Calculated properties

At the r2SCAN+rVV10 level, AsLaMg<sub>2</sub>S<sub>5</sub> in P-1 shows an energy of formation of -1.5 eV per atom. According to r2SCAN, IrO<sub>6</sub>YZr in P-1 has an energy of formation of -2.6 eV per atom. According to r2SCAN, AsC<sub>3</sub>Sc<sub>5</sub> in Cmcm has an energy of formation of -0.8 eV per atom. At the r2SCAN+rVV10 level, As<sub>3</sub>IO<sub>9</sub>Sr<sub>2</sub> in P-3 shows an energy of formation of -2.0 eV per atom. At the r2SCAN level, BeMgO<sub>3</sub>Zn in Cc shows an energy of formation of -2.5 eV per atom. At the r2SCAN level, MoNi<sub>3</sub>O<sub>6</sub> in R3 shows an energy of formation of -1.5 eV per atom. At the r2SCAN+U level, Au<sub>2</sub>Co<sub>2</sub>O<sub>5</sub> in C2/m shows an energy of formation of -0.7 eV per atom. At the r2SCAN level, monoclinic silver orthovanadate shows an energy of formation of -1.3 eV per atom. According to r2SCAN, Ba2Mg3O5 in C2/m has an energy of formation of -2.8 eV per atom. At the r2SCAN level, Ba<sub>3</sub>N<sub>4</sub>Zn<sub>3</sub> in C2/m shows an energy of formation of -0.4 eV per atom. According to r2SCAN, AlO<sub>4</sub>SbSr in Pnma has an energy of formation of -2.7 eV per atom. According to r2SCAN, LaO<sub>2</sub>Zr in P3 has an energy of formation of -3.0 eV per atom.